Computed values

Q: What does r²SCAN-D4//ωB97X-D3(BJ) give for the gas-phase dissociative ionization e⁻ + BHEt2 → BEt2⁺ + H + 2 e⁻ (remark: not checked against measurements)?
A: The thermochemical threshold energy at 0 K is 10.16 eV.

Q: What does CCSD(T)//ωB97X-D3(BJ) give for the ionizing electron–BH2(NCO) collision in the gas phase that yields the BH2 cation, a neutral NCO fragment and 2 free electrons (remark: not checked against measurements)?
A: The thermochemical threshold energy at 0 K is 14.09 eV.

Task: estimate the PBE0-D3(BJ)//ωB97X-D3(BJ) result for the gas-phase dissociative ionization e⁻ + BF3(SMe2) → BF2(SMe2)⁺ + F + 2 e⁻ (remark: not checked against measurements).
Answer: thermochemical threshold energy at 0 K 12.28 eV

Q: What does PBE0-D3(BJ)//ωB97X-D3(BJ) give for the gas-phase dissociative electron attachment e⁻ + ZnEt(iPr) → ZnEt + iPr⁻ (remark: not checked against measurements)?
A: The thermochemical threshold energy at 0 K is 2.83 eV.

Task: estimate the B2GP-PLYP-D3(BJ)//ωB97X-D3(BJ) result for the gas-phase dissociative ionization e⁻ + Nb(NtBu)(OH)3 → Nb(OH)3 + NtBu⁺ (rearranged) + 2 e⁻ (remark: not checked against measurements; a ground state's spin is unsure).
Answer: thermochemical threshold energy at 0 K 12.01 eV

Q: What does PBE0-D3(BJ)//ωB97X-D3(BJ) give for the gas-phase dissociative ionization e⁻ + SnMe(OH)2 → Sn(OH)2 + CH3⁺ + 2 e⁻ (remark: not checked against measurements)?
A: The thermochemical threshold energy at 0 K is 10.82 eV.

Q: What does B2GP-PLYP-D3(BJ)//ωB97X-D3(BJ) give for the gas-phase dissociative ionization e⁻ + HfI(NMe2)2 → Hf(NMe2)2⁺ + I + 2 e⁻ (remark: not checked against measurements)?
A: The thermochemical threshold energy at 0 K is 9.55 eV.

Q: What does B2GP-PLYP-D3(BJ)//ωB97X-D3(BJ) give for H⁻ formation from gaseous CHI3 by electron-induced ion-pair dissociation, leaving CI3⁺ (remark: not checked against measurements)?
A: The thermochemical threshold energy at 0 K is 10.63 eV.

Task: estimate the ωB97M-V//ωB97X-D3(BJ) result for the gas-phase dissociative electron attachment e⁻ + NsBu2 → CH3CH2CH(CH3)NC(CH3)CH2CH3 + H⁻ (parent molecule: di-sec-butylaminyl radical) (remark: not checked against measurements).
Answer: thermochemical threshold energy at 0 K 0.45 eV

Q: What does r²SCAN-D4//ωB97X-D3(BJ) give for the process e⁻ + InH(OH2) → In(OH2)⁻ + H (DEA, gas phase, product anion as loosely associated fragments) (remark: not checked against measurements)?
A: The thermochemical threshold energy at 0 K is 1.93 eV.

Q: What does B2GP-PLYP-D3(BJ)//ωB97X-D3(BJ) give for the gas-phase dissociative ionization e⁻ + Rh(Me-amd)2 → Rh(Me-amd)⁺ + Me-amd + 2 e⁻ (Me-amd: N,N'-dimethylacetamidinato) (remark: not checked against measurements)?
A: The thermochemical threshold energy at 0 K is 10.44 eV.

Task: estimate the r²SCAN-D4//ωB97X-D3(BJ) result for the gas-phase DEA pathway from SiH2(CF3) to the fragment anion CF3⁻ and its neutral counterpart SiH2 (remark: not checked against measurements).
Answer: thermochemical threshold energy at 0 K 1.26 eV

Q: What does ωB97M-V//ωB97X-D3(BJ) give for NO⁻ formation via the gas-phase ion-pair process Co(NO) + e → NO⁻ + Co⁺ + e (remark: not checked against measurements; a ground state's spin is unsure; spin-contaminated; lacks the spin-orbit correction)?
A: The thermochemical threshold energy at 0 K is 8.45 eV.

Task: estimate the ωB97M-V//ωB97X-D3(BJ) result for the gas-phase ion-pair formation e⁻ + AlMe2(CF3) → AlMe(CF3)⁺ (rearranged) + CH3⁻ + e⁻ (remark: not checked against measurements).
Answer: thermochemical threshold energy at 0 K 9.32 eV

Q: What does CCSD(T)//ωB97X-D3(BJ) give for the gas-phase dissociative electron attachment e⁻ + MoO2MeCl → MoO2Me⁻ + Cl (remark: not checked against measurements; some of this molecule's thresholds have a large triples correction; a ground state's spin is unsure)?
A: The thermochemical threshold energy at 0 K is 2.67 eV.

Q: What does B2GP-PLYP-D3(BJ)//ωB97X-D3(BJ) give for dissociative electron attachment to gas-phase MoBr2(CO)4 yielding MoBr(CO)4⁻ + Br (remark: not checked against measurements)?
A: The thermochemical threshold energy at 0 K is -1.28 eV.

Task: estimate the B2GP-PLYP-D3(BJ)//ωB97X-D3(BJ) result for the gas-phase dissociative electron attachment e⁻ + BiPh3 → BiPh2 + Ph⁻ (remark: not checked against measurements).
Answer: thermochemical threshold energy at 0 K 1.75 eV

Q: What does ωB97M-V//ωB97X-D3(BJ) give for the gas-phase electron-impact dissociative ionization Al(NH3) + e⁻ → NH3⁺ + Al + 2e⁻ (remark: not checked against measurements; a structure keeps a stray imaginary mode)?
A: The thermochemical threshold energy at 0 K is 10.57 eV.

Task: estimate the ωB97M-V//ωB97X-D3(BJ) result for the gas-phase dissociative ionization e⁻ + SiCpF3 → SiF3⁺ + Cp + 2 e⁻ (remark: not checked against measurements).
Answer: thermochemical threshold energy at 0 K 12.54 eV

Q: What does CCSD(T)//ωB97X-D3(BJ) give for the gas-phase dissociative electron attachment e⁻ + MoCl(CO) → Mo(CO) + Cl⁻ (remark: not checked against measurements)?
A: The thermochemical threshold energy at 0 K is 1.30 eV.

Q: What does B2GP-PLYP-D3(BJ)//ωB97X-D3(BJ) give for the gas-phase electron-impact dissociative ionization Se(CF3) + e⁻ → CF3⁺ + Se + 2e⁻ (remark: not checked against measurements)?
A: The thermochemical threshold energy at 0 K is 11.59 eV.

Q: What does ωB97M-V//ωB97X-D3(BJ) give for the gas-phase dissociative electron attachment e⁻ + Hf(EtCp)(NMe2)3 → Hf(EtCp)(NMe2)2 + NMe2⁻ (remark: not checked against measurements)?
A: The thermochemical threshold energy at 0 K is 3.44 eV.

Q: What does B2GP-PLYP-D3(BJ)//ωB97X-D3(BJ) give for the gas-phase ion-pair formation e⁻ + GaH2Ph → GaHPh⁺ + H⁻ + e⁻ (remark: not checked against measurements)?
A: The thermochemical threshold energy at 0 K is 9.09 eV.

Q: What does ωB97M-V//ωB97X-D3(BJ) give for the gas-phase DEA pathway from C2HCl3 to the fragment anion CHCl⁻ and its neutral counterpart CCl2 (parent molecule: trichloroethylene) (remark: not checked against measurements)?
A: The thermochemical threshold energy at 0 K is 4.52 eV.

Task: estimate the r²SCAN-D4//ωB97X-D3(BJ) result for the dissociative attachment process e + CH2I2 → I⁻ + CH2I in the gas phase (remark: not checked against measurements).
Answer: thermochemical threshold energy at 0 K -1.03 eV

Task: estimate the r²SCAN-D4//ωB97X-D3(BJ) result for the gas-phase dissociative electron attachment e⁻ + isoprene → CH3CCH2⁻ + C2H3 (parent molecule: 2-methyl-1,3-butadiene) (remark: not checked against measurements).
Answer: thermochemical threshold energy at 0 K 4.02 eV

Q: What does PBE0-D3(BJ)//ωB97X-D3(BJ) give for the gas-phase dissociative ionization e⁻ + C3F6 → CF3CFCF⁺ (rearranged) + F + 2 e⁻ (parent molecule: hexafluoropropene)?
A: The thermochemical threshold energy at 0 K is 12.63 eV.

Q: What does B2GP-PLYP-D3(BJ)//ωB97X-D3(BJ) give for the gas-phase dissociative ionization e⁻ + MoMeCl → MoMe + Cl⁺ + 2 e⁻ (remark: not checked against measurements)?
A: The thermochemical threshold energy at 0 K is 16.95 eV.

Task: estimate the CCSD(T)//ωB97X-D3(BJ) result for dissociative electron attachment to gas-phase ReOCl yielding ReO⁻ + Cl (remark: not checked against measurements; some of this molecule's thresholds have a large triples correction).
Answer: thermochemical threshold energy at 0 K 3.10 eV

Q: What does B2GP-PLYP-D3(BJ)//ωB97X-D3(BJ) give for the gas-phase dissociative electron attachment e⁻ + GeHMe2 → GeHMe + CH3⁻ (remark: not checked against measurements)?
A: The thermochemical threshold energy at 0 K is 2.17 eV.

Task: estimate the CCSD(T)//ωB97X-D3(BJ) result for the gas-phase dissociative ionization e⁻ + WOI → WO + I⁺ + 2 e⁻ (remark: not checked against measurements; some of this molecule's thresholds have a large triples correction; includes a large, rough spin-orbit shift; a ground state's spin is unsure).
Answer: thermochemical threshold energy at 0 K 13.21 eV

Q: What does PBE0-D3(BJ)//ωB97X-D3(BJ) give for dissociative electron attachment to gas-phase MoOF3 yielding MoF3⁻ + O (remark: not checked against measurements; a ground state's spin is unsure)?
A: The thermochemical threshold energy at 0 K is 4.59 eV.